Simulation summary

We ran r2SCAN+U on Fe2V3O8 (Cmc21) and found that its net magnetic moment μ is 0.00 μB/atom.

We ran DFT-r2SCAN on GaPt₂Sr₂ (Immm) and found that its shear modulus μ is 32.3 GPa, its elastic modulus (E) is 83.9 GPa, its Poisson ratio (ν) is 0.30, its ρ is 8.90 g cm⁻³, its modulus of hydrostatic compression is 68.0 GPa and its universal anisotropy index A^U is 0.38.